Computed values

Ba3ThZr2O9 [P321] by TASK -> computed excess of the least direct gap over the band gap in TASK 0.19 eV
LiGa<sub>2</sub>BrCl<sub>6</sub> [Fdd2] by TASK -> computed excess of the least direct gap over the band gap in TASK 0.00 eV